According to TASK on r2SCAN geometries, zinc-doped GaAs (F-43m) with a dopant concentration of 8.1×10²⁰ atoms/cm³ (3.7% of the gallium replaced) (periodic array of neutral dopants, at the undoped r2SCAN lattice, no spin-orbit coupling) (remark: not checked against measurements) has a number of free holes per dopant atom of 1. At the transition-state theory on r2SCAN+rVV10 level, H2O adsorbed on a full inhibitor layer of trimethoxy(propyl)silane (bound by Si(nPr)(OMe)3 → SiC6H15O3* + ½ H2; 1.9 per nm²) on pristine Ru(0001) (1.57 nm² cell, gas at 10 Pa) (remark: this method missed its lab check on layers' densities and losses) shows a log10 θeq of the intact molecule at 250 °C, neglecting reactions of -8.6. According to HSE06 on r2SCAN geometries, a Ga atom (bonded to 4 O at 1.80 to 1.86 Å) in amorphous InGaZnO_x (In/Ga/Zn molar ratio 1/1/2) (defect-free, quenched sample 3) (remark: such values missed their lab check; a learned potential made the glass) has a gallium-71 quadrupolar coupling C_Q of 12.0 MHz. At the ωB97M-V//r2SCAN+rVV10 level, (cyclopentadienyl)tris(dimethylamido)hafnium adsorbed on a full inhibitor layer of benzenethiol (bound by PhSH + OH* → C6H5S* + H2O; 4.2 per nm²) on amorphous HfO2 with 6.7 OH per nm² (1.19 nm² cell) (remark: not checked against measurements; one patch of a glass that a learned potential made) shows a molecular ΔE_ads (negative for binding) of -0.95 eV. According to PBE0-D3(BJ)//ωB97X-D3(BJ), the dipolar dissociation (DD) channel e⁻ + CH2FCHF2 → F⁻ + [CH2FCHF]⁺ + e⁻ (gas phase) (parent molecule: 1,1,2-trifluoroethane) (remark: not checked against measurements) has a thermodynamic energy threshold E_thr at 0 K of 10.20 eV. At the r2SCAN+rVV10 level, the etch step (*Si)2(*SiF)SiF → the surface without it + SiF2(g) (SiF2 leaving, with its neighbour's F; once the site has reacted with 1 F2) on bare Si(100) with tilted surface dimers in a p(2×2) arrangement (1.18 nm² cell) (remark: this method missed its lab check on barriers; for the first to leave a perfect terrace; it's only for a move to another site; its electronic state is in doubt; the saddle may be that of another motion) shows a forward activation energy of 3.98 eV and an energy barrier of the back reaction from an intermediate of 2.52 eV. According to rev-vdW-DF2//r2SCAN+rVV10, the etch step NF3(g) → F (on 1 Ti) + F (on 2 Ti) + NF (on 1 O), which frees NOF (NF3 breaking its N-F bond) on pristine (101) facet of anatase TiO2 (1.16 nm² cell) (remark: not checked against measurements) has an E_ads before reaction (negative = bound) of -0.30 eV and a reaction energy from the separated reactants to the product of -3.68 eV. According to PBEsol on r2SCAN+rVV10 geometries, the (10-10)-plane 180° domain wall of wz-Al0.750Ga0.250N (the zigzag inversion boundary IDB*, one random arrangement of 216 sites) (remark: not checked against measurements) has a domain wall energy per unit area of 273 mJ/m² and a mean energy barrier for one-step propagation of a planar domain wall of 519 mJ/m². At the scalar-relativistic r2SCAN level, the isolated neutral Cu–Sb diatomic system (lowest electronic state found, positive if the Sb end is positive) shows a dipole moment with the atoms 0.7 Å apart of -1.19 D, a dipole moment with the atoms 0.8 Å apart of -0.13 D, a dipole moment with the atoms 0.9 Å apart of -0.86 D, a dipole moment with the atoms 1 Å apart of -1.67 D, a dipole moment with the atoms 1.1 Å apart of 0.31 D and a dipole moment with the atoms 1.2 Å apart of 0.12 D. At the r2SCAN molecular dynamics level, one impact of a neutral 35 eV Ar atom on (100) face of MgO with no adsorbed species (incident along the normal, on a line that passes 1.09 Å from O at the top and 1.11 Å from Mg at the top, slab at 0 K, depths below the host's highest atom, negative above it) (remark: the total energy wasn't well conserved; one trajectory, not a mean) shows a substrate kinetic energy Ek at 239.3 fs of 9.84 eV. According to transition-state theory on rev-vdW-DF2//r2SCAN+rVV10, the reaction Mo(NtBu)2(NMe2)2 → Mo(NtBu)2(NMe2)* + NMe2* (Mo(NtBu)2(NMe2)2 = bis(tert-butylimido)bis(dimethylamido)molybdenum) at a full inhibitor layer of pyridine (bound by pyridine → C5H4N* + ½ H2; 4.6 per nm²), less one molecule per cell, on bare Mo(110) (1.54 nm² cell, gas at 10 Pa) (remark: not checked against measurements; from a constrained structure, not a true saddle; its electronic state is in doubt; the top may be a constrained point on the way into the layer; with estimated vibrations) has a kB T² d ln k/dT for the reaction from the adsorbed state at 250 °C of 2.30 eV and a log10 of the rate constant from the adsorbed state in s⁻¹ at 250 °C of -12.7. According to r2SCAN+rVV10, one CO molecule on free-standing graphene with a six-atom hole (one ring) whose 6 rim atoms are replaced by O (in its physisorption well) has a O-C bond length in the molecule of 1.135 Å, a max. atomic displacement (sheet) of 0.02 Å and a total magnetic moment of 0.00 Bohr magnetons.